DFT results

DFT (r2SCAN) predicts that LaInO3 (space group P63cm) has a G-modulus of 53 GPa and an elastic modulus (E) of 142 GPa. r2SCAN+rVV10 predicts that La2Al2Ge3 (space group C2/m) has a G-modulus of 40 GPa and an elastic modulus (E) of 101 GPa.